Within PBEsol (partly with r²SCAN force constants) + T-matrix and Boltzmann transport, Gd on Al's site in wurtzite AlN (P63mc) (neutral, 1e20 defects/cm³, averaged over directions) (remark: the same calculation in r2SCAN missed its lab check) is found to have a thermal conductivity (lattice part, 200 K) of 130 W m-1 K-1, a thermal conductivity (lattice part, 400 K) of 86.7 W m-1 K-1 and a thermal conductivity (lattice part, 600 K) of 64.4 W m-1 K-1.
O at the P position in indium phosphide (N_defect = 1e20 cm^-3, charge state -1, free-carrier scattering omitted) was studied in HSE06 (partly with r²SCAN force constants) + T-matrix and Boltzmann transport (remark: the same calculation in r2SCAN missed its lab check on dopants that give free carriers; the defect's scattering is probably a little low; from a small supercell, whose images affect the defect strongly), where its thermal conductivity (lattice part, 200 K) equals 42.7 W m-1 K-1, its thermal conductivity (lattice part, 400 K) equals 23.8 W m-1 K-1 and its thermal conductivity (lattice part, 600 K) equals 16.5 W m-1 K-1.